First-principles data

We ran GGA-PBE on LuAl3O6 (R3) (+1.6% uniaxial strain along [1-100]) and found that its CBM effective mass is 0.37 m_0.
We ran GGA-PBE on HgZnTe2 (P3m1) (P3m1 order with 33% unlike pairs) and found that its ΔE_f is -0.3 eV atom⁻¹.
We ran r²SCAN+rVV10 on monoclinic Sb2S3 (C2/m, #12) and found that its calculated E_g (direct) is 1.107 eV. Measurements on Sb2S3 (Pnma) find a smallest direct gap of 1.72 eV (single crystal, optical absorption).
We ran PBE+U on In3Mn2CoO9 (Cmc21) and found that its volume is 12 Å^3/atom.
When Hf2IrAgSn2 (R3m) (-0.8% uniaxial strain along [1-100]) is calculated with DFT-LDA (remark: doubtful), the CBM effective mass is 0.44 m_0.
When PdAuIn8 (C222) is calculated with PET-OMat-S (machine-learned potential), the bulk modulus is 45 GPa.
When orthorhombic Ti3Al5 (Pmmm, #47) (biaxial ε_∥ = +1.5%, (001) plane) is calculated with GGA-PBE, the volume is 16 Å^3/atom.
When tetragonal ZnHgI4 (P-4m2, #115) is calculated with PET-OMat-S+D3(BJ) (machine-learned potential), the volume is 38 Å^3/atom.
We ran GGA-PBEsol on tetragonal CdFeTe2 (P-4m2, #115) (biaxial ε_∥ = +3%, (001) plane) and found that its magnetic moment per atom is 0.0 μB/atom.
We ran GGA-PBE on hexagonal InScPI (P-6m2, #187) (remark: doubtful: it includes the strain energy of another functional's geometry) and found that its ΔE_f is -0.7 eV atom⁻¹.
We ran MACE-MPA-0 (machine-learned potential) on orthorhombic HfWV2O8 (Pmmm, #47) (remark: without LO-TO splitting) and found that its highest Γ-point phonon frequency is 741 cm^-1.
We ran HSE06@PBE on H2PbAlO2F3 (P-1) (-2.4% biaxial strain in the (001) plane) and found that its calculated energy band gap is 5.7 eV.
When cubic Sr3AsSb (Pm-3m, #221) (pressure: 0.5 GPa) is calculated with BLYP, the volume is 41 Å^3/atom.
When HfW2TiO8 (P2/m) is calculated with r²SCAN, the DOS near E_F (about ±0.4 eV) is 0.520 states/eV per atom.
When cubic Sc3Fe20B6 (Fm-3m, #225) is calculated with GGA-PBE, the magnetic moment per atom is 1.3 μB/atom.
We ran MACE-MPA-0 (machine-learned potential) on rhombohedral AlIn2GaO6 (R3, #146) and found that its bulk modulus is 168 GPa.